Simulation summary

With transition-state theory on rev-vdW-DF2//r²SCAN+rVV10, we obtain for the reaction RuCpEt(CO)2 → C9H9O2Ru* + H* (by C-H scission; RuCpEt(CO)2 = dicarbonyl(cyclopentadienyl)(ethyl)ruthenium) at a full inhibitor layer of aniline (bound by aniline → C6H6N* + ½ H2; 1.9 per nm²) on bare Ru(0001) (1.57 nm² cell, gas at 10 Pa) (remark: not checked against measurements; a higher saddle may lie on the way; an unconfirmed saddle; with estimated vibrations) a Arrhenius activation energy of the reaction from the adsorbed state (250 °C) of 0.38 eV, a log10 of the rate constant of the reaction from the adsorbed state in s⁻¹ (250 °C) of 9.3, a log10 of the reverse rate constant in s⁻¹ (250 °C) of 7.2 and a log10 of the reaction probability per collision (250 °C) of 0.0. Calculations on a Ga atom (bonded to 5 O; 3.93 Å from the defect) at an O vacancy (charge 0; the missing O was bonded to 2 In and 1 Zn; nearest metals Zn at 1.7 Å, In at 1.8 Å, In at 2.2 Å, Zn at 2.7 Å and Zn at 3.1 Å) in amorphous InGaZnO4 with r2SCAN meta-GGA (remark: such values missed their lab check; a learned potential made the glass) yield a quadrupole coupling C_Q of ⁷¹Ga of -16.1 MHz and a field-gradient asymmetry η of 0.58. With rev-vdW-DF2//r²SCAN+rVV10, we obtain for the etch step (*Ge)2SiF2 → the surface without it + SiF2(g) (SiF2 leaving; once the site has reacted with 1 F2; Ge in place of three of the site's Si neighbours) on Si(100)-(2×1) slab fully F-capped at the dimers, one F per dimer atom (in-plane supercell area: 1.18 nm2) (remark: not checked against measurements) a reaction energy (to the adsorbed products, before desorption) of 1.88 eV. With PBE0-D3(BJ), we obtain for the gas-phase reaction CBr2 → CBr + Br a bond dissociation enthalpy at 298 K of 265.5 kJ/mol and a reaction entropy at 298 K and 1 bar of 120 J/(mol K).